An isolated sheet of trigonal Ga<sub>2</sub>SeS (P-3m1) (3 layers) was studied in vdW-DF2 (remark: doubtful), where its conduction band minimum below the vacuum level equals 4.3 eV.

Within HSE06@PBE, an isolated sheet of orthorhombic SnGeSeTe (Pmc2<sub>1</sub>) (1 layer) (remark: doubtful) is found to have a conduction band minimum below the vacuum level of 3.2 eV.

Within HSE06@PBE, an isolated sheet of trigonal WSSe (P-3m1) (2 layers) is found to have a conduction band minimum below the vacuum level of 3.1 eV.

Within rev-vdW-DF2, the (100) surface of Cd2ZnS2Se (I-4m2) (4.1 Å film) is found to have a conduction band minimum below the vacuum level of 3.8 eV.

The (110) surface of InAlAsSb (P2221) (13.1 Å film) was studied in PBE, where its conduction band minimum below the vacuum level equals 4.0 eV.

The (010) surface of InGa2Al2As5 (Cm) (6.2 Å film) was studied in PBE+D3(BJ), where its conduction band minimum below the vacuum level equals 4.7 eV.

Within PBEsol, the (11-20) surface of Ga2NAs (P3m1) (7.1 Å film) is found to have a conduction band minimum below the vacuum level of 4.4 eV.

trigonal CdMgTe<sub>2</sub> (11-20) (P3m1) (9.1 Å film) was studied in HSE06@PBE, where its conduction band minimum below the vacuum level equals 3.2 eV.

Within PBE+D3(BJ), the (11-20) surface of MgZnO2 (P3m1) (8.2 Å film) is found to have a conduction band minimum below the vacuum level of 3.6 eV.

Within RPBE, orthorhombic Ag<sub>2</sub>Se (1 0 0) (Cmcm) (4.5 Å film) is found to have a conduction band minimum below the vacuum level of 3.1 eV.

monoclinic V<sub>2</sub>CdO<sub>6</sub> (0 1 0) (C2/m) (5.4 Å film) was studied in HSE06, where its conduction band minimum below the vacuum level equals 4.5 eV.

Within HSEsol, trigonal GeSi<sub>2</sub> (11-20) (P3m1) (7.9 Å film, hydrogen-capped) is found to have a conduction band minimum below the vacuum level of 3.3 eV.

Within PBEsol, the (100) surface of TiSiO4 (Cmmm) (12.5 Å film) is found to have a conduction band minimum below the vacuum level of 6.4 eV.

Within PBEsol+D3(BJ), rhombohedral ZnGaInO<sub>4</sub> (11-20) (R3m) (5.0 Å film) is found to have a conduction band minimum below the vacuum level of 4.6 eV.

In the lab, AlAs (F-43m) shows an electron affinity of 3.5 eV (300 K). Within PBEsol, the (11-20) surface of wurtzite AlAs (P63mc) (8.1 Å film) is found to have a conduction band minimum below the vacuum level of 3.9 eV.

An isolated sheet of Janus SnSSe (2 layers) was studied in r2SCAN+D3(BJ) (remark: doubtful), where its conduction band minimum below the vacuum level equals 5.5 eV.